| compound | case | method | remark | result |
|---|---|---|---|---|
| hydroxylated monoclinic ZrO2(-111), with 4.5 bridging OH per nm² | reaction O-H* + Mo(MeCp)(CO)2(NO) → O-Mo(CO)2(NO)* + MeCpH (Mo(MeCp)(CO)2(NO) = dicarbonyl(methylcyclopentadienyl)(nitrosyl)molybdenum), 1.33 nm² cell, gas at 10 Pa | transition-state theory on r2SCAN+rVV10 | not checked against measurements; with estimated vibrations | Arrhenius-form activation energy for release of the gaseous product from the surface at 250 °C 0.48 eV; lg(A/s⁻¹), desorption of the gaseous product, T = 250 °C 17.4; log10 k_des (k_des in s⁻¹) for the gaseous product at 250 °C 12.7 |
| beta-silicon nitride | antisite N on the Si sublattice, charge +2, spin 1/2, about Cs symmetry, nucleus: Si with 4 N at 1.73 to 1.76 Å, 3.34 Å from the atom with the most spin, mean of 2 alike | HSE | the isotropic part lacks core polarization | ²⁹Si A-tensor principal component of least magnitude 1.37 MHz; middle principal silicon-29 HFC value by magnitude 2.85 MHz; largest-magnitude principal component of A(²⁹Si) 2.92 MHz |